First-principles data

## free pair of neutral hydrogen and manganese atoms, CM-frame energies, classical scattering off the repulsive wall of the lowest electronic state found
scalar-relativistic LDA results
remark: not checked against measurements
cross section for momentum transfer at an energy of 100 eV: 0.763 Å²
cross section for momentum transfer at an energy of 300 eV: 0.352 Å²
cross section for momentum transfer at an energy of 1000 eV: 0.119 Å²
cross section for momentum transfer at an energy of 3000 eV: 0.0335 Å²

## borosilicate glass (Si$_{30}$B$_8$O$_{72}$ model, Si:B = 15:4), reaction B-O + HF → B-F + H-O of one molecule with one B-O bond, for one 1.36 Å bond taken as typical, with O (linking 1 B and 1 Si at 143°) displaced from the attacked B (3-fold coordinated by O)
r²SCAN+rVV10 results
remark: not checked against measurements; the glass is a bond-switching model
pre-reactive complex energy relative to the separated reactants (free molecule and empty glass): -0.43 eV

## silicon-I, interstitial F (F$_\text{i}$) diffusion, path: the lowest for long-range travel, charge -1
GGA-PBEsol results
remark: the same calculation in r2SCAN missed its lab check
activation volume for migration (positive when the barrier increases with pressure): 0.6 Å^3
strain derivative of the migration barrier for biaxial strain in the (001) plane (tensile positive): -4 meV/%
smallest signed change in migration barrier per unit tensile strain over all orientations, uniaxial stress along [110]: -38 meV/%
maximum strain derivative of the migration barrier over orientations, uniaxial stress along [110] (tensile strain positive): 35 meV/%

## amorphous SiBCN containing 8 atomic percent hydrogen (modeled as Si$_{28}$B$_{24}$N$_{54}$C$_8$H$_{10}$), reaction B-N + H2 → B-H + H-N of one molecule with one B-N bond, at one 1.46 Å bond picked as typical, with the attacked B bonded to 2 N and 1 C, and the leaving N to 2 B and 1 Si at angles of 113° and 137° to the bond, in the product
r²SCAN+rVV10 results
remark: the glass is a bond-switching model
distance of the departing nitrogen atom from the attacked boron atom: 2.51 Å
interatomic distance from the attacked B center to the attacking H of the reacting molecule: 1.20 Å
attacking hydrogen–transferred hydrogen separation: 3.72 Å
distance between the leaving N and the transferred H: 1.02 Å

## bare Ru(0001) slab, reaction [C2H3O2]* + AlMe3 → Me* + [C2H3O2]AlMe2* (AlMe3 = trimethylaluminium) at a full inhibitor layer of acetic acid (bound by AcOH → C2H3O2* + ½ H2; 7.6 per nm²), less one molecule per cell,, supercell area 1.57 nm², p$_{gas}$ = 10 Pa
transition-state theory on r²SCAN+rVV10 results
remark: not checked against measurements; a higher saddle may lie on the way; an unconfirmed saddle; with estimated vibrations
lg(A/s⁻¹) for the forward reaction of the adsorbed reactant, T = 250 °C: 13.1
log10 of the rate constant from the adsorbed state in s⁻¹ at 250 °C: 6.7

## amorphous In-Ga-Zn oxide (In:Ga:Zn = 1:4:1), O atom (bonded to 3 In; 2.80 Å from the defect) at interstitial H (charge +1; as a hydroxyl; nearest metals Ga at 2.4 Å, Ga at 2.5 Å, Ga at 2.6 Å, Ga at 2.6 Å and In at 2.7 Å)
HSE06 on r²SCAN geometries results
remark: such values missed their lab check; a learned potential made the glass
¹⁷O NMR quadrupolar coupling parameter C_Q: 6.48 MHz

## cubic In$_4$AsP$_3$ in P$\bar{4}$3m, Cl at the P position (Cl$_\text{P}$), ordered phase of the alloy
r²SCAN+rVV10 results
r$_{min}$(Cl–In), charge state q = +2: 2.84 Å
chlorine displacement from the lattice site in the +2 charge state: 0.02 Å
r$_{min}$(Cl–In), charge state q = 0: 2.58 Å
chlorine displacement from the lattice site in the 0 charge state: 1.07 Å

## cleavage of chlorine from surface-bound SiHCl, with SiH and Cl both staying adsorbed, on tetragonal WSi$_2$(112) terminated by silicon
harmonic transition-state theory on RPBE//rev-vdW-DF2 results
remark: a lower minimum than the products' lies just after the saddle
log10 of the reverse reaction rate per site in s⁻¹ at unit coverages and 300 °C: 7.1